elementary step *N(CH3)2 + *HCOOH → *HN(CH3)2 + *HCOO on the Mo(110) surface | r²SCAN+rVV10//rev-vdW-DF2 (remark: the same calculation in rev-vdW-DF2 missed its lab check) | activation barrier from the separately adsorbed reactants: 0.72 eV
reaction Ru(CH2CHCHCH2)(PhEt)* + O* → Ru(CH2CHCHCH)(PhEt)* + OH* on Ru(10-11), PhEt: ethylbenzene | RPBE//rev-vdW-DF2 | activation barrier from the separately adsorbed reactants: 1.57 eV